| Formula | Case | Functional | Remark | Shortest distance from the molecule's H to an inhibitor's N [Å] | Height of the precursor's Ru above the undisturbed layer's top heavy atom [Å] | Net Bader charge of the adsorbed molecule [e] |
|---|---|---|---|---|---|---|
| clean Ru(0001) | dicarbonyl(cyclopentadienyl)(ethyl)ruthenium adsorbed on a full inhibitor layer of bis(dimethylamino)dimethylsilane (bound by SiMe2(NMe2)2 → SiC6H17N2* + ½ H2; 1.9 per nm²), 1.57 nm² surface unit cell | r2SCAN+rVV10 | - | 2.56 | 1.5 | -0.02 |
| amorphous Si3N4 with 4.3 NH2 and 4.3 NH per nm² | tricarbonyl(trimethylenemethane)ruthenium adsorbed on a full inhibitor layer of 1,2,4-triazole (bound by triazole + NH2* → C2H2N3* + NH3; 3.4 per nm²), less one molecule per cell,, 1.16 nm² cell | r2SCAN+rVV10 | one patch of a glass that a learned potential made; the slab has a lower form | 2.50 | 0.9 | -0.01 |